Simulation summary

We ran LDA against the same mixture relaxed again on HfCo2B2 (I4/mmm) (compare: mixture) and found that its E(compound) − E(competing-phase mixture) in DFT-LDA is -127 meV per atom.
When Li2GeO3 (C2/c) (compare: mixture) is calculated with LDA against the same mixture, the E(compound) − E(competing-phase mixture) in DFT-LDA is -69 meV per atom.
We ran LDA against the same mixture relaxed again on MgGeB$_2$O$_6$ (R-3, No. 148) (compare: mixture) and found that its E(compound) − E(competing-phase mixture) in DFT-LDA is -3 meV per atom.
We ran LDA against the same mixture relaxed again on yttrium niobium carbide (Y$_6$Nb$_3$C$_8$) (P-31m, No. 162) (compare: mixture) and found that its E(compound) − E(competing-phase mixture) in DFT-LDA is 67 meV per atom.
We ran LDA against the same mixture relaxed again on lanthanum copper antimonide (La$_4$CuSb$_4$) (P-43m, No. 215) (compare: mixture) and found that its E(compound) − E(competing-phase mixture) in DFT-LDA is 14 meV per atom.
We ran LDA against the same mixture relaxed again on strontium platinum tin oxide (Sr$_7$PtSn$_8$O$_{24}$) (P4mm, No. 99) (compare: mixture) and found that its E(compound) − E(competing-phase mixture) in DFT-LDA is 64 meV per atom.
When V$_2$GaAl$_{20}$ intermetallic (Fd-3m, No. 227) (compare: mixture) is calculated with LDA against the same mixture, the E(compound) − E(competing-phase mixture) in DFT-LDA is 8 meV per atom.
We ran LDA against the same mixture relaxed again on Mg$_{16}$BiSi$_7$O$_{31}$F (R3m, No. 160) (compare: mixture) and found that its E(compound) − E(competing-phase mixture) in DFT-LDA is 55 meV per atom.
When Ca2HfO4 (Pmc21) (compare: mixture) is calculated with LDA against the same mixture relaxed again, the E(compound) − E(competing-phase mixture) in DFT-LDA is 58 meV per atom.
When Sm$_3$Y$_2$Pt$_2$Bi intermetallic (I-42m, No. 121) (compare: mixture) is calculated with LDA against the same mixture relaxed again, the E(compound) − E(competing-phase mixture) in DFT-LDA is 22 meV per atom.
We ran LDA against the same mixture relaxed again on yttrium nickel germanide (Y$_3$Ni$_8$Ge$_8$) (I4/mmm, No. 139) (compare: mixture) and found that its E(compound) − E(competing-phase mixture) in DFT-LDA is 52 meV per atom.
We ran LDA against the same mixture relaxed again on KMnO₄ (Pnma) (compare: mixture) and found that its E(compound) − E(competing-phase mixture) in DFT-LDA is -214 meV per atom.
We ran LDA against the same mixture on Sc$_6$FePd$_2$ intermetallic (P-62m, No. 189) (compare: mixture) and found that its E(compound) − E(competing-phase mixture) in DFT-LDA is 43 meV per atom.
We ran LDA against the same mixture relaxed again on K$_3$Au intermetallic (Cmcm, No. 63) (compare: mixture) and found that its E(compound) − E(competing-phase mixture) in DFT-LDA is 12 meV per atom.
We ran LDA against the same mixture relaxed again on BaFeO$_4$ (barium ferrate(VI)) (Pnma, No. 62) (compare: mixture) and found that its E(compound) − E(competing-phase mixture) in DFT-LDA is -82 meV per atom.
When AlB$_2$ (aluminium diboride) (P6/mmm, No. 191) (compare: mixture) is calculated with LDA against the same mixture relaxed again, the E(compound) − E(competing-phase mixture) in DFT-LDA is 3 meV per atom.